Calculated properties

## rhombohedral F$_{6}$ScTl (R$\bar{3}$)
r2SCAN+rVV10 results
density: 5.28 g/cm³
energy above competing phases: 41 meV/atom
cohesive energy: 4.62 eV/atom

## NaBi5Nb4O18 (Cm)
r2SCAN results
density: 7.54 g/cm³
energy above competing phases: -5 meV/atom
cohesive energy: 5.40 eV/atom

## B2 PdCu (Pm-3m)
r2SCAN results
density: 10.67 g/cm³
cohesive energy: 4.12 eV/atom
states at Fermi level: 0.554 per eV per atom

## hexagonal Co$_{2}$Dy$_{2}$I (P6$_{3}$/mmc)
r2SCAN results
density: 8.18 g/cm³
energy above competing phases: -34 meV/atom
states at Fermi level: 0.42 per eV per atom

## orthorhombic Bi$_{2}$Mg$_{3}$O (Cmcm)
r2SCAN+rVV10 results
density: 6.53 g/cm³
energy above competing phases: 152 meV/atom
cohesive energy: 3.26 eV/atom
states at Fermi level: 0.16 per eV per atom

## monoclinic B$_{2}$Co$_{2}$Ta (C2/m)
r2SCAN results
density: 10.97 g/cm³
energy above competing phases: 145 meV/atom
cohesive energy: 6.32 eV/atom
states at Fermi level: 0.40 per eV per atom

## N6S5 (C2/c)
r2SCAN+rVV10 results
density: 2.40 g/cm³
energy above competing phases: 663 meV/atom
cohesive energy: 3.38 eV/atom

## NaCN2H (Pbcm)
r2SCAN+rVV10 results
density: 1.89 g/cm³
energy above competing phases: 45 meV/atom
cohesive energy: 4.53 eV/atom

## CaNi (R-3m)
r2SCAN results
density: 3.32 g/cm³
energy above competing phases: -3 meV/atom
cohesive energy: 3.48 eV/atom
states at Fermi level: 0.65 per eV per atom

## trigonal Hf$_{2}$N (P$\bar{3}$m1)
r2SCAN results
density: 13.25 g/cm³
energy above competing phases: -2 meV/atom
cohesive energy: 7.20 eV/atom
states at Fermi level: 0.71 per eV per atom

## tetragonal Mn$_{2}$Ni$_{9}$W (P4/mmm)
r2SCAN results
density: 10.00 g/cm³
energy above competing phases: 18 meV/atom
cohesive energy: 4.83 eV/atom
states at Fermi level: 0.55 per eV per atom

## Os3Rh (P-6m2)
r2SCAN results
density: 20.03 g/cm³
energy above competing phases: 16 meV/atom
cohesive energy: 7.44 eV/atom
states at Fermi level: 0.74 per eV per atom

## Ag8CdAl2 (C2/m)
r2SCAN results
density: 9.10 g/cm³
energy above competing phases: 19 meV/atom
cohesive energy: 2.88 eV/atom
states at Fermi level: 0.24 per eV per atom

## cubic spinel CdIn$_{2}$O$_{4}$
r2SCAN results
density: 6.93 g/cm³
energy above competing phases: -17 meV/atom
cohesive energy: 4.16 eV/atom
experimental value: density 6.92 g/cm³ (spinel, powder)

## triclinic AuF$_{36}$Y$_{11}$ (P1)
r2SCAN results
density: 5.52 g/cm³
energy above competing phases: 62 meV/atom
cohesive energy: 5.82 eV/atom

## Nb3Zn2N (P4132)
r2SCAN results
density: 8.28 g/cm³
energy above competing phases: -6 meV/atom
cohesive energy: 5.18 eV/atom
states at Fermi level: 0.20 per eV per atom